| Crystal | Space group | System | Method | Remark | Result | experimental value |
|---|---|---|---|---|---|---|
| TaIrPtAl | R3m, #160 | - | HSE06 | doubtful: it relaxed to a cell whose proportions differ from the given one's by over 8% | formation energy per atom -0.8 eV atom⁻¹ | - |
| SrMg2Sn2 | I4/mmm | +2.4% uniaxial strain along [110] | LAK | - | atomic volume 29 Å^3/atom | - |
| Al2Ir | Pmmm, #47 | - | HSE12s | - | calculated band gap 0.0 eV | - |
| Ca3Zn3BiAs2H3 | R3, #146 | - | PBEsol | - | lowest zone-centre optic mode frequency (negative when imaginary) 66.66 cm^-1 | - |
| BaCaTiSe4 | P4/nbm | - | SevenNet-0 (machine-learned potential) | - | formation energy per atom -1.6 eV atom⁻¹ | - |
| Mg2SSe | I41/amd | at 2 GPa | N12-SX | - | calculated minimum vertical band gap 3.372 eV | - |
| Ge2Sn5Si | Cmm2, #35 | - | PBEsol | without LO-TO splitting | highest Γ-point phonon frequency 334 cm^-1 | - |
| BaIrRhC2 | I-4m2, #119 | - | r2SCAN | doubtful: two programs disagree under PBEsol | formation energy per atom 0.0 eV atom⁻¹ | - |
| ZnPbSn2P3Sb | P1, #1 | +1% biaxial strain in the (100) plane | LDA | - | calculated band gap 0.0 eV | - |
| CsHO | Cmc2_1, #36 | -1.5% biaxial strain in the (001) plane | HSE06 | without LO-TO splitting | highest Γ-point phonon frequency 3730 cm^-1 | - |
| Hf2Rh2AsP | P-4m2, #115 | - | HLE16 | - | hole effective mass (harmonic mean over directions) 0.268 m0 | - |
| Al4P3As | P3m1 | - | GFN1-xTB (tight binding) | - | lowest zone-centre optic mode frequency (negative when imaginary) 56.35 cm^-1 | - |
| SrIrCoSi2 | I-4m2, #119 | - | PET-OMat-S (machine-learned potential) | - | formation energy per atom -0.7 eV atom⁻¹ | - |
| LaFBr2 | P6_3/mmc, #194 | on the lattice of LaFI2 | rVV10 | - | calculated minimum vertical band gap 3.551 eV | - |
| AgAl5 | P4/mmm | - | PBEsol | - | intrinsic resistivity at 300 K 5 μΩ·cm | - |
| Cu2ScInW4O16 | C2, #5 | - | PBEsol | - | bulk elastic modulus 136 GPa | - |
| Ti4Pt4Pb3Si | Pmm2, #25 | - | rev-vdW-DF2 | doubtful: it includes the strain energy of another functional's geometry | formation energy per atom -0.6 eV atom⁻¹ | - |
| manganese diboride (MnB2) | P6_3/mmc, #194 | on the lattice of WB2 | PBEsol | - | magnetic moment per atom 0.6 Bohr magnetons per atom | unstrained MnB2 (AlB2 type, P6/mmm): saturation moment per atom 0.0833 μB (bulk magnetic measurements) |
| Li2HfZn2In | I4/mmm, #139 | - | HSE06 | - | calculated band gap 0.0 eV | - |
| ScAgO | P4/nmm | - | MACE-MPA-0 (machine-learned potential) | without LO-TO splitting | highest Γ-point phonon frequency 476 cm^-1 | - |
| KNaO | Cmce, #64 | - | MS2 | - | calculated minimum vertical band gap 1.486 eV | - |
| CaYAgS3 | C2/m | - | r2SCAN+D3(BJ)-ATM | - | calculated minimum vertical band gap 0.972 eV | - |
| Mg2Cd3S4Se | R3m, #160 | -1.5% biaxial strain in the (10-10) plane | r2SCAN | - | atomic volume 25 Å^3/atom | - |
| Ti6AgSb2 | P-62m, #189 | - | PET-OMAD-S (machine-learned potential) | - | elastic tensor component C44 65.96 GPa; Poisson's ratio from the Hill-averaged bulk and shear moduli 0.328; longitudinal acoustic velocity (polycrystalline average) 5.255 km s⁻¹; speed of sound (shear waves, polycrystal) 2.660 km s⁻¹; θ_D from elastic constants 339.6 K | - |